Sr2Cu2O5 in Pbam by HSEsol → average volume per atom 12 A^3/atom
rhombohedral K3TaSeTe3 in R3m, #160, +1% uniaxial strain parallel to [0001] by MACE-MPA-0 (machine-learned potential) → average volume per atom 40 A^3/atom
orthorhombic ScAgHfS4 in Imma, #74, -2% uniaxial strain parallel to [010] by r²SCAN → average volume per atom 22 A^3/atom
SbGa3P4 in P3m1 by PBEsol+D3(BJ) → average volume per atom 22 A^3/atom